Formula	Case	Method	Remark	Shift in adsorption energy vs. the clean surface (positive if weaker) [eV]
molybdenum acetylacetonate Mo(acac)3 on molybdenum (110) precovered with zinc at 14.3 atoms/nm²	1.75 nm² cell, acac: acetylacetonate	RPBE//rev-vdW-DF2	the same calculation in rev-vdW-DF2 missed its lab check on clean surfaces; it binds differently on the clean surface	2.74
OH adsorbed on Ir(211) precovered with 1.6 (EtCp) per nm²	1.82 nm² cell	r2SCAN+rVV10//rev-vdW-DF2	the same calculation in rev-vdW-DF2 missed its lab check on clean surfaces; the clean surface's cell may differ in width	0.08
adsorbed Si2Cl6 on Me-amd-precovered (1.9 nm⁻²) Ni/Si-terminated NiSi(111)	1.54 nm² cell, Me-amd: N,N'-dimethylacetamidinate	rev-vdW-DF2	this method missed its lab check on clean surfaces; the search may have missed a lower arrangement of the layer; the clean surface's cell may differ in width	-0.13
Ru(CH2CHCH2)2(cod) adsorbed on Ru(0001) precovered with 7.5 NH per nm²	1.59 nm² cell, cod: 1,5-cyclooctadiene	r2SCAN+rVV10//rev-vdW-DF2	the same calculation in rev-vdW-DF2 missed its lab check on clean surfaces; it may split as it lands; the layer has a lower arrangement that the search missed; it binds differently on the clean surface	0.80
adsorbed Si3H8 on Si-terminated Mo3Si(110) carrying 5.9 pre-adsorbed I per nm²	surface cell area 1.35 nm²	optB88-vdW//rev-vdW-DF2	the same calculation in rev-vdW-DF2 missed its lab check on clean surfaces; it may split as it lands; it binds differently on the clean surface	1.45
CH2OH on EtCp-precovered Rh(211) (1.7 EtCp/nm²)	surface cell area 1.78 nm²	optB88-vdW//rev-vdW-DF2	the same calculation in rev-vdW-DF2 missed its lab check on clean surfaces; the clean surface's cell may differ in width	0.06
ScBr3/Al3Sc(111) adsorption system (Al/Sc-terminated, 8.6 CH3/nm² preadsorbed)	surface cell area 1.16 nm²	r2SCAN+rVV10//rev-vdW-DF2	the same calculation in rev-vdW-DF2 missed its lab check on clean surfaces; the layer rearranges into a higher form than its reference, and a lower one may exist; it binds differently on the clean surface	1.80
HCl/SiCl-covered δ-Ni2Si(100) (b < a < c, Ni-terminated, 9.6 SiCl/nm²)	surface cell area 1.05 nm²	rev-vdW-DF2	this method missed its lab check on clean surfaces; an adsorbed state may be short-lived; it binds differently on the clean surface	0.29
adsorbed SiH3SiHSiH3 on the Si-terminated (111) surface of C54-phase TiSi2 at a CH3 precoverage of 10.3 nm⁻²	surface cell area 1.36 nm²	rev-vdW-DF2	this method missed its lab check on clean surfaces; the surface itself rearranges; the layer has a lower arrangement that the search missed; may include a further rebuilding of the surface; it binds differently on the clean surface	1.70